dizirconium carbide in Pnma; r2SCAN; DOS at EF: 0.68 per eV per atom
Y₂Pt₄GaGe₃ in P4̄m2; r2SCAN; DOS at EF: 0.49 per eV per atom
Cu2Sb in C2/m; r2SCAN+rVV10; DOS at EF: 0.31 per eV per atom
Hf3Sn in I4/mmm; r2SCAN; DOS at EF: 0.56 per eV per atom
Sr₂Cu₅Si₃ in Ibam; r2SCAN; DOS at EF: 0.36 per eV per atom
LaCu2Zn3 in P6/mmm; r2SCAN; DOS at EF: 0.47 per eV per atom
Ti₆VNi₅ in P2/m; r2SCAN; DOS at EF: 0.81 per eV per atom
La₂RhIr₃P₄ in P4̄m2; r2SCAN; DOS at EF: 0.50 per eV per atom
La₂Ir₂Al in C2/c; r2SCAN; DOS at EF: 0.42 per eV per atom
Y₃Au₅Al₆ in Pmmn; r2SCAN; DOS at EF: 0.38 per eV per atom
Sr₂Ru₂Ga₃ in C2/m; r2SCAN; DOS at EF: 0.57 per eV per atom
Sc₆FeBi₂ in P6̄2m; r2SCAN; DOS at EF: 0.66 per eV per atom
Mg₆RhAu₂ in P3̄m1; r2SCAN; DOS at EF: 0.33 per eV per atom
Ba4NdMn3O12 in R-3m; r2SCAN+U; DOS at EF: 0.59 per eV per atom
Sc₂RhIrIn₄ in Amm2; r2SCAN; DOS at EF: 0.48 per eV per atom
Ti₆CrGa₅ in Immm; r2SCAN; DOS at EF: 0.53 per eV per atom
La4CuSn8 in Pmm2; r2SCAN; DOS at EF: 0.44 per eV per atom
Y₅Al in P4/mmm; r2SCAN; DOS at EF: 0.76 per eV per atom
Sc₂V₃Ge₄ in P2₁/c; r2SCAN; DOS at EF: 0.36 per eV per atom
CrMnAlB₂ in Amm2; r2SCAN; DOS at EF: 0.39 per eV per atom
Sc₆InGa₂ in Immm; r2SCAN; DOS at EF: 0.68 per eV per atom
Ba₂Ag₃Ga in Imm2; r2SCAN; DOS at EF: 0.64 per eV per atom
Mn₃Te₈ in R3̄; r2SCAN+rVV10; DOS at EF: 0.38 per eV per atom
Ta3V3Rh2 in Pmm2; r2SCAN; DOS at EF: 0.52 per eV per atom
SrCa₂YPd in P4/mmm; r2SCAN; DOS at EF: 0.61 per eV per atom
La₄RuZn₂ in C2/m; r2SCAN; DOS at EF: 1.03 per eV per atom
Ca₂Mg₃Au₄ in P2₁/c; r2SCAN; DOS at EF: 0.39 per eV per atom
Zr5Mn4Pd in P4/mmm; r2SCAN; DOS at EF: 0.70 per eV per atom
Sm₂Mo₂C₃ in C2/m; r2SCAN; DOS at EF: 0.44 per eV per atom
V₃CP in Cmcm; r2SCAN; DOS at EF: 0.69 per eV per atom
ordered YIn₀.₅Ga₄.₅ in P4/mmm; r2SCAN; DOS at EF: 0.43 per eV per atom
beta-brass (CuZn); r2SCAN; DOS at EF: 0.24 per eV per atom